tetragonal Li₄SrSe₂I₂ (P4/mmm, no. 123), neutral vacant I site (Va(I)) (4-fold site), 36-atom simulation cell by PBEsol => average outward displacement of the defect's nearest neighbors -0.048 Å, maximum host-atom displacement 0.111 Å
tetragonal Ba₂Mg (I4/mcm, no. 140), neutral vacant Mg site (Va(Mg)), 24-atom simulation cell by PBEsol => average outward displacement of the defect's nearest neighbors 0.028 Å, maximum host-atom displacement 0.249 Å
monoclinic CsH₂PO₄ (P2₁/m, no. 11), neutral vacant O site (Va(O)) (5-fold site), 32-atom simulation cell by r2SCAN (remark: doubtful: the cell's symmetry or starting geometry may have kept it from a lower structure) => average outward displacement of the defect's nearest neighbors -0.097 Å, maximum host-atom displacement 0.274 Å
TbLaCo4 (F-43m), neutral La-on-Tb antisite, 24-atom cell by PBEsol => average outward displacement of the defect's nearest neighbors 0.042 Å, maximum host-atom displacement 0.060 Å
rhombohedral Sb (R3̄m, no. 166), neutral Sb vacancy (Va(Sb)), -2% biaxial strain in the (0001) plane, 32-atom supercell by PBEsol => average outward displacement of the defect's nearest neighbors -0.128 Å, maximum host-atom displacement 0.368 Å
β′-MoO₃, neutral vacant Mo site (Va(Mo)) (site 1 of 2), 32-atom simulation cell by PBEsol => average outward displacement of the defect's nearest neighbors -0.501 Å, maximum host-atom displacement 1.470 Å
rhombohedral ScInAl₂O₆ (R3, no. 146), neutral Al on the In site (Al(In)), 40-atom simulation cell by PBEsol => average outward displacement of the defect's nearest neighbors -0.159 Å, maximum host-atom displacement 0.222 Å
trigonal HfTaTe₄ (P3̄m1, no. 164), neutral vacant Hf site (Va(Hf)), 24-atom simulation cell by r²SCAN+D3(BJ) => average outward displacement of the defect's nearest neighbors -0.048 Å, maximum host-atom displacement 0.052 Å
trigonal CaInAl₂As (P3m1, no. 156), neutral vacant Al site (Va(Al)) (4-fold site), 30-atom simulation cell by PBE => average outward displacement of the defect's nearest neighbors -0.361 Å, maximum host-atom displacement 0.579 Å
monoclinic ordered Ge₀.₉₃₇₅Si₀.₀₆₂₅ (Pm, no. 6), neutral vacant Ge site (Va(Ge)) (site 15 of 15), 32-atom simulation cell by PBEsol => average outward displacement of the defect's nearest neighbors -0.365 Å, maximum host-atom displacement 0.454 Å
MgZn3O4 (R3m), neutral Mg-on-Zn antisite (site 1 of 3), 32-atom cell by PBE => average outward displacement of the defect's nearest neighbors -0.018 Å, maximum host-atom displacement 0.034 Å
Heusler FeCo2Ge (Fm-3m), neutral Co-on-Ge antisite, 32-atom cell by PBEsol => average outward displacement of the defect's nearest neighbors 0.038 Å, maximum host-atom displacement 0.090 Å
orthorhombic ScTaO₄ (Cmmm, no. 65), neutral vacant Sc site (Va(Sc)), 24-atom simulation cell by PBE => average outward displacement of the defect's nearest neighbors 0.132 Å, maximum host-atom displacement 0.507 Å
SnSi4C5 (R3m), neutral C vacancy (site 5 of 5), 30-atom cell by PBE => average outward displacement of the defect's nearest neighbors -0.026 Å, maximum host-atom displacement 0.200 Å
rhombohedral ordered Ge₀.₂₅Si₀.₇₅ (R3m, no. 160), neutral vacant Si site (Va(Si)) (next to 3 Ge and 1 Si), 28-atom simulation cell by PBE => average outward displacement of the defect's nearest neighbors -0.244 Å, maximum host-atom displacement 0.320 Å
In5GaAs6 (Amm2), neutral In vacancy (next to 6 As and 2 In), 24-atom cell by PBEsol => average outward displacement of the defect's nearest neighbors -0.094 Å, maximum host-atom displacement 1.013 Å